We ran r2SCAN on N substituting for As (site 3 of 8) in In5Al3As8 [R3m] (1 in 24) and found that its energy of substitution is 1.39 eV.
When orthorhombic Ca₂MnWN₄ [Pmn2₁] is calculated with HSE06, the computed largest gap near EF is 2.722 eV, the computed highest occupied to lowest unoccupied eigenvalue gap is 2.722 eV and the maximum local spin moment is 4.176 μB.
When the (110) surface of Pt5Al [P4/mmm] (9.8 Å film) is calculated with r2SCAN+rVV10+SOC, the work function φ is 5.40 eV.
We ran BEEF-vdW on BaSrZnSeO6 [F-43m] and found that its incompressibility is 114 GPa.